monoclinic SrCaZr3O8 (space group Cm) | MACE-MPA-0 (machine-learned potential) | shear modulus (Hill average) 40.07 GPa | Young's modulus (Hill average) 106.5 GPa | Poisson's ratio (Hill average) 0.329 | longitudinal speed of sound in a polycrystal 5.973 km/s | transverse speed of sound in a polycrystal 3.018 km/s | elastic Debye temperature 405.1 K
Mg3Pd4Al (space group I4/mmm) | PET-MAD-S 1.6 (machine-learned potential) | shear modulus (Hill average) 35.59 GPa | Young's modulus (Hill average) 95.74 GPa | elastic constant C11 172.0 GPa | elastic constant C12 45.57 GPa | elastic constant C13 93.48 GPa | elastic constant C33 117.7 GPa
orthorhombic Zr2Co4MgZn (space group Amm2) | PET-OMat-S (machine-learned potential) | shear modulus (Hill average) 55.56 GPa | Young's modulus (Hill average) 146.7 GPa | Poisson's ratio (Hill average) 0.320 | longitudinal speed of sound in a polycrystal 5.326 km/s | transverse speed of sound in a polycrystal 2.741 km/s | elastic Debye temperature 376.9 K
rhombohedral Po | PET-MAD-S 1.6 (machine-learned potential) | shear modulus (Hill average) 7.44 GPa | Young's modulus (Hill average) 21.12 GPa | elastic constant C11 58.69 GPa | elastic constant C12 36.06 GPa | elastic constant C13 43.60 GPa | elastic constant C33 43.01 GPa
hexagonal Pd5Ni (space group P-62m) | MACE-MPA-0 (machine-learned potential) | shear modulus (Hill average) 47.71 GPa | Young's modulus (Hill average) 129.4 GPa | elastic constant C11 219.8 GPa | elastic constant C12 135.1 GPa | elastic constant C13 95.55 GPa | elastic constant C33 259.1 GPa
rhombohedral Li2PdBr6 (space group R-3) | BEEF-vdW | shear modulus (Hill average) 6.30 GPa | Young's modulus (Hill average) 16.28 GPa | elastic constant C11 35.52 GPa | elastic constant C12 9.45 GPa | elastic constant C13 5.05 GPa
CuAu-ordered CuInS2 (space group P-4m2) | PET-OMat-S (machine-learned potential) | shear modulus (Hill average) 25.36 GPa | Young's modulus (Hill average) 67.36 GPa | elastic constant C11 111.5 GPa | elastic constant C12 32.30 GPa | elastic constant C13 54.27 GPa | elastic constant C33 83.13 GPa
tetragonal Na2MgGeS4 (space group I-42m) | PET-MAD-S 1.6+D3(BJ) (machine-learned potential) | shear modulus (Hill average) 17.00 GPa | Young's modulus (Hill average) 44.19 GPa | elastic constant C11 55.20 GPa | elastic constant C12 26.06 GPa | elastic constant C13 15.02 GPa | elastic constant C33 119.9 GPa